Simulation summary

Mg3Zn5Te8 in Pmm2 (Pmm2 atomic arrangement with 58% mixed pairs) was studied in DFT (PBEsol), where its energy relative to the Pmm2 order with 54% unlike pairs equals -2.262 meV/atom.